Task: estimate the DFT-r2SCAN result for La$_{2}$GaSi$_{2}$Ge (P-6m2) (using the La$_{2}$GaAl$_{2}$Ge cell parameters).
Answer: density of states within about 0.2 eV of the Fermi level 0.622 states/eV per atom, Drude plasma energy (mean over directions) 4.395 eV, Drude plasma energy (in the basal plane) 4.811 eV, Drude plasma energy (along c) 3.414 eV, resistivity times mean free path, ρλ (mean over directions) 14.21 10⁻¹⁶ Ω m² and resistivity times mean free path, ρλ (in the basal plane) 12.36 10⁻¹⁶ Ω m²

Q: What does optB88-vdW give for NbPt3 (P4/mmm) (on the lattice of MoPt3)?
A: The density of states within about 0.2 eV of the Fermi level is 0.737 states/eV per atom and the mean Fermi velocity is 6.067 10⁵ m/s.

Q: What does DFT-HSE06 give for MgLu3O (Pm-3m)?
A: The density of states within about 0.2 eV of the Fermi level is 0.448 states/eV per atom.

Task: estimate the DFT-PBEsol result for HfZrPd$_{4}$ (F-43m).
Answer: density of states within about 0.2 eV of the Fermi level 0.931 states/eV per atom

Task: estimate the DFT-HSE06 result for FeAu5 (Cmmm).
Answer: density of states within about 0.2 eV of the Fermi level 0.242 states/eV per atom, spin polarisation near the Fermi level -6.42 % and largest spin moment on one atom 3.685 μB

Task: estimate the DFT-PBEsol result for ZnMnP (P4/nmm) (remark: doubtful: it relaxed to a cell whose proportions differ from the given one's by over 8%).
Answer: density of states within about 0.2 eV of the Fermi level 0.589 states/eV per atom, spin polarisation near the Fermi level -1.98 %, shear modulus (Hill average) 73.14 GPa, Young's modulus (Hill average) 190.2 GPa, elastic constant C11 260.7 GPa and elastic constant C12 87.01 GPa

Task: estimate the AM05 result for AgSn$_{2}$ (Pnnm).
Answer: density of states within about 0.2 eV of the Fermi level 0.392 states/eV per atom

Q: What does DFT-PBEsol give for Ba$_{3}$SrZn$_{2}$Bi$_{2}$Sb$_{2}$ (Pm)?
A: The density of states within about 0.2 eV of the Fermi level is 0.140 states/eV per atom, the shear modulus (Hill average) is 13.56 GPa, the Young's modulus (Hill average) is 35.83 GPa, the Poisson's ratio (Hill average) is 0.321, the longitudinal speed of sound in a polycrystal is 2.887 km/s and the transverse speed of sound in a polycrystal is 1.482 km/s.